Calculated properties

We ran r2SCAN on Y₂Ge₂O₇ [P4₃2₁2] and found that its high-frequency dielectric constant ε∞ is 3.49, its frequency of the lowest-lying optic mode at the zone centre is 65 1/cm and its ω_max(Γ) with LO–TO splitting is 896 1/cm.
When ErTeI [Pmmn] is calculated with r2SCAN+rVV10 (remark: 4f moments left out), the net magnetization is 0.00 μB/atom.
When L21 InPd₂Sc is calculated with r2SCAN, the photon-energy span of the hyperbolic band is 0.00 eV, the chroma is 12, the CIELAB L* is 65, the a* value is 12, the color coordinate b* is 0.0 and the smallest principal plasma frequency ħω_p is 5.90 eV.
We ran r2SCANh on Mg₃Al₂N₄ (magnesium aluminum nitride) [C2/c] and found that its ε(0) is 14.7.
When CdSc₂O₄ (cadmium scandium oxide) [Fd3̄m] is calculated with an optimally tuned hybrid (PBE-based), the tuned percentage of short-range HF exchange is 26.1 % and the spatial spread of the Wannier orbital on which the hybrid functional is tuned is 1.19 Å².
When CsHoTe₂ (cesium holmium telluride) [P6₃/mmc] is calculated with HSE06 (remark: 4f levels left out), the computed electronic band gap is 1.94 eV.
When Sc3Cu4Si4 [Immm] is calculated with r2SCAN+rVV10, the net magnetization is 0.00 μB/atom.
We ran Eliashberg theory (on r2SCAN's linear response, with PBEsol's spin-orbit correction) on ordered Hf₀.₅Zr₄.₅In [Pmmm] (spin-orbit: if heavy) and found that its clean-limit coherence length (r2SCAN, with any SOC correction) is 29 nm, its relative spread of the superconducting gap over the Fermi surface (r2SCAN, with any SOC correction) is 29 % and its product λ⟨ω²⟩ of EPC constant and mean square phonon frequency in r2SCAN, with any SOC correction is 188 meV².
When a (111) slab of Zr-Ni-Al compound Zr₅Ni₄Al [P4/m] (no spin) is calculated with r2SCAN, the work function Φ is 3.84 eV.
We ran r2SCAN+rVV10 on Mg₂HgSe₃ (magnesium mercury selenide) [Cc] and found that its ΔEf is -1.03 eV atom⁻¹.
When the Mg-Mn-Fe compound MgMnFe [Amm2] is calculated with r2SCAN, the G is 52 GPa and the E is 124 GPa.
When K3BP2 [C2/c] is calculated with r2SCAN, the lattice thermal conductivity along the a axis at 300 K from the Boltzmann transport equation with r2SCAN is 1.06 W m-1 K-1, the lattice contribution to the thermal conductivity along b at 300 K (Boltzmann transport, r2SCAN meta-GGA) is 0.74 W m-1 K-1, the c-axis phonon thermal conductivity κph at T = 300 K (Boltzmann transport equation, r²SCAN meta-GGA) is 1.13 W m-1 K-1, the phonon mean-free-path at a normalised accumulated thermal conductivity of 0.5 at 300 K (Peierls–Boltzmann equation, r²SCAN) is 9.2 nm, the direction-averaged phonon thermal conductivity of the isotopically pure crystal at 300 K from the Boltzmann transport equation with r2SCAN is 0.95 W m-1 K-1 and the four-phonon scattering fraction for heat-carrying modes at 300 K from the Boltzmann transport equation with r2SCAN is 19.1 %.
When MgIn₂SnAs₄ (magnesium indium tin arsenide) [I4̄2m] is calculated with r2SCAN+rVV10, the G is 26 GPa and the E is 69 GPa.
When Mg3CdO4 [Cmmm] is calculated with HSE06, the computed electronic band gap is 4.02 eV.
We ran r2SCAN on Y₉Al₅S₂₁ (yttrium aluminum sulfide) [R3] and found that its bulk modulus B is 66 GPa.
When MgAg₂GeSe₄ [I4̄] is calculated with r2SCAN+rVV10, the bulk modulus B is 53 GPa.
When BeLiBO₃ [P1̄] is calculated with PBE0, of the electrons alone, at long wavelengths, the n_max − n_min is 0.081 and the refractive index n is 1.600.
When wurtz-stannite ZnCu₂SiS₄ is calculated with r2SCAN+rVV10, the net magnetization is 0.00 μB/atom.
We ran r2SCAN on Sc₃InS₆ (scandium indium sulfide) [C2] and found that its G is 36 GPa and its E is 90 GPa.
We ran PBEsol on rock-salt ScS [Fm3̄m] and found that its electrical resistivity of a square nanowire 8 nm wide at 300 K is 31.0 μΩ-cm.
When W₅N₆ (tungsten nitride) [P6₃/mcm] is calculated with r2SCAN, the bulk modulus B is 331 GPa.
When SrN₆ [Fddd] is calculated with r2SCAN, the computed Kane energy EP of the lowest direct interband transition is 0.01 eV.
When a (101̄0) slab of Hf-Ta-Mn compound Hf₂TaMn₃ [P6₃/mmc] is calculated with r2SCAN, the work function Φ is 3.83 eV.
We ran r2SCAN+rVV10, for the best-conducting or the mean polarisation on the Li-Pd-Sn compound LiPdSn [P4/nmm] (wavelength: 633, thickness: 10) (remark: above a zero of ε1 at 4.25 eV that is too damped to count) and found that its energy of the first plasmon for the polarisation of highest conductivity or averaged over polarisations is 13.54 eV.
We ran r2SCAN on Zn₃Ga₂Se₆ (zinc gallium selenide) [C2] (temperature: 300, grain: 20) and found that its r2SCAN-BTE phonon thermal conductivity at 300 K, maximised over all directions is 7.67 W m-1 K-1, its direction-averaged phonon thermal conductivity of the isotopically pure crystal at 300 K from the Boltzmann transport equation with r2SCAN is 7.63 W m-1 K-1, its four-phonon scattering fraction for heat-carrying modes at 300 K from the Boltzmann transport equation with r2SCAN is 8.4 %, its phonon mean-free-path at a normalised accumulated thermal conductivity of 0.5 at 300 K (Peierls–Boltzmann equation, r²SCAN) is 113.2 nm, its lattice thermal conductivity along the a axis at 300 K from the Boltzmann transport equation with r2SCAN is 7.57 W m-1 K-1 and its lattice contribution to the thermal conductivity along b at 300 K (Boltzmann transport, r2SCAN meta-GGA) is 7.27 W m-1 K-1.
When Cs2PaF7 [C2/c] is calculated with r2SCAN, the bulk modulus B is 35 GPa.
When a (110) slab of Tb₂V₂O₇ (terbium vanadium oxide) [Fd3̄m] is calculated with r2SCAN, the surface energy γ is 1.14 J m⁻².
We ran Boltzmann equation in the hybrid HSE06 on RbLaF₄ (rubidium lanthanum fluoride) [Pnma] and found that its ratio of coherences' conductivity κC to total lattice thermal conductivity at 300 K (Boltzmann equation, HSE06) is 20.00 %, its highest-to-lowest directional ratio of lattice thermal conductivity κl at 300 K obtained by solving the BTE with HSE06 is 1.99, its HSE06 Boltzmann-transport lattice thermal conductivity κl along the poorest-conducting direction at 300 K is 1.14 W m-1 K-1, its mean ratio of phonon linewidth to phonon frequency at 300 K from the Boltzmann equation with HSE06 force constants is 4.80 % and its Tr(κph)/3 at 300 K at the HSE06 level is 1.69 W m-1 K-1.
We ran HSE06, with r2SCAN's spin-orbit correction on Mg2ZnTe3 [Cc] (wavelength: 355, thickness: 2000, diameter: 80, bias: 5, gap: HSE06, bands: semilocal, hole mobility: 270) (remark: with an input set by hand) and found that its computed photodiode Eg is 2.68 eV.
When MgGa₂SnN₄ (magnesium gallium tin nitride) [I4̄2m] is calculated with a calculation of effective masses (r2SCAN on HSE06's structure, without spin-orbit coupling), the conduction-band density of states effective mass is 0.17 m_e, the hole DOS mass is 2.92 m_e, the average effective mass of holes is 1.15 m_e, the closest approach in energy of the next band to the lowest conduction band in the vicinity of the CBM is 1.90 eV, the lightest principal electron mass is 0.17 m_e and the effective electron mass mn* in the direction of largest mass is 0.17 m_e.
When a (0001) slab of ScBr (scandium bromide) [R3̄m] is calculated with r2SCAN+D4, the surface energy γ is 0.10 J m⁻².
When Sr₂NiWO₆ (strontium nickel tungsten oxide) [I4/m] is calculated with r2SCAN, the bulk modulus B is 155 GPa.